Within r2SCAN, intermetallic Li2CoBe2 (space group I4/mmm) is found to have a net moment of 0.00 μB/atom. V2Ni3Ge (vanadium nickel germanide) (space group P63/mmc) was studied in r2SCAN, where its net moment equals 0.67 μB/atom. Within r2SCAN, LiCu5Si2 (lithium copper silicide) (space group P4/mmm) is found to have a volume of 11.6 Å³/atom. Within r2SCAN+rVV10, Na2BaHgP2 (sodium barium mercury phosphide) (space group Pmc21) is found to have an energy of formation of -0.68 eV/atom. Within r2SCAN, KTl2ScF6 (space group R-3) is found to have a net moment of 0.00 μB/atom. BaTeF8 (space group I-4) was studied in r2SCAN, where its net moment equals 0.00 μB/atom. intermetallic K2TlBi (space group Fm-3m) was studied in r2SCAN+rVV10, where its bulk modulus equals 20 GPa. Within r2SCAN+rVV10, silver bismuth tetraiodide (space group P2/m) is found to have a volume of 37.5 Å³/atom. Within r2SCAN+rVV10, GaTeCl (space group P3m1) is found to have a net moment of 0.00 μB/atom. Within r2SCAN, intermetallic YCoNi4 (space group Pmc21) is found to have an energy of formation of -0.21 eV/atom. KAgFe2Te4 (potassium silver iron telluride) (space group P2) was studied in r2SCAN linear response, Monte Carlo, where its Néel temperature by linear response equals 392 K. Er2Rh3Ga (space group R-3m) was studied in r2SCAN, where its volume equals 17.4 Å³/atom.